* β-Ga2O3 in C2/m, Ge on Ga's site next to a vacancy of Ga, charge -1, spin 1/2, on the Ga site with 4 O at a mean 1.84 Å and the Ga site with 4 O at a mean 1.84 Å, about Cs symmetry, nucleus: O with 3 Ga at 2.01 to 2.07 Å, with the most spin: HSE06 (remark: this charge is never the stable one) isotropic hyperfine interaction with the oxygen-17 nucleus -50.3 MHz, uniaxial hyperfine constant b of the oxygen-17 nucleus (A∥ = a + 2b) -128 MHz, ¹⁷O nuclear quadrupole coupling e²Qq/h -14.0 MHz, asymmetry parameter of the electric-field-gradient (EFG) tensor 0.02, spin density integrated over the atom's Voronoi cell 0.859 electrons, s contribution to the site's PAW-sphere spin magnetisation 0.013 electrons
* amorphous InGaZnO4, O atom (bonded to 1 In and 2 Ga; 2.83 Å from the defect) at an O vacancy holding two H (charge +2; as one H on metal and a hydroxyl; the missing O was bonded to 2 Ga and 1 Zn; nearest metals Ga at 1.8 Å, Ga at 1.9 Å, Zn at 2.5 Å, Zn at 3.9 Å and Ga at 3.9 Å): r2SCAN (remark: not checked against measurements; a learned potential made the glass; without the cell's charged background, about 0.2 eV higher per unit of positive charge; with the core hole its sign may differ) initial-state ΔBE(O 1s) vs. the O mean in the defect-free film 0.61 eV, initial-state O 1s core-level binding energy shift relative to the same atom in the defect-free structure 0.30 eV
* silicon, substitutional gadolinium (Gd_Si), +1 charge state, Gd displaced from the lattice site on relaxation, without phonon–carrier scattering: r²SCAN + T-matrix and Boltzmann transport (remark: this method missed its lab check on dopants that give free carriers) defect concentration at which κ_latt(300 K) is 10% below its defect-free value 1.2e+18 cm⁻³, defect concentration at which κ_latt(300 K) is 50% below its defect-free value 2.5e+19 cm⁻³
* wurtzite GaN in P63mc, interstitial Fe, charge +2, spin 2, about Cs symmetry, nucleus: Ga with 4 N at 1.93 to 1.99 Å, 3.91 Å from the atom with the most spin: PBEsol on HSE06 geometries e²qQ/h for ⁶⁹Ga 19.3 MHz, spin density integrated over the atom's Voronoi cell 0.020 electrons
* monoclinic (P21/c) HfO2 with Y on 6.25% of the cation sites and compensating vacancies on 1.56% of the O sites, clamped to the polar phase's (111) plane at +1% biaxial strain, in its own lowest orientation, one quasi-random Hf30Y2O63 cell: r²SCAN+rVV10 (remark: not checked against measurements) one third of the trace of the static dielectric tensor at fixed strain 18.2, out-of-plane static permittivity at fixed strain, long axis about 55° and twofold axis about 55° from the film normal, with the normal inside the obtuse monoclinic angle 19.3, orientationally averaged ε_∞ 4.68, lowest eigenvalue of the clamped static dielectric tensor 16.0, intermediate principal value of the clamped static dielectric tensor 18.7, ε_max^S (static, largest principal value) 19.9
* hcp Ru(0001) / 4 atomic planes of fcc Ir(111) / hcp Ru(0001) junction, listed bottom to top, strain ≤ 0.4%, close-packed rows parallel: r²SCAN + Landauer transport (remark: this method missed its lab check on sharp joins of pure metals; an idealized interface) area-normalized resistance 0.293 fΩ m², mean electron reflectance 32.6 %, Landauer conductance per unit area 1.116 ×10¹⁵ S/m²
* titanium disilicide in Fddd, iron incorporated on the silicon sublattice (Fe_Si), rich conditions defined by equilibrium with the elemental solids or by vacancy formation energies falling to zero, other intermetallic or compound phases disregarded: PBEsol on r²SCAN geometries (remark: not checked against measurements) dissolution energy of Fe from bulk Fe (Ti-rich) 0.71 eV, dissolution energy of Fe from bulk Fe (Si-rich) 1.72 eV
* CuAl in C2/m, off-center F on Al's site, the 4i Al site whose nearest neighbor is Cu at 2.43 Å, cell with β = 125°: RPBE + defect scattering theory (remark: not checked against measurements) Δρ_0,avg/c in the dilute limit 19.6 μΩ cm per at.%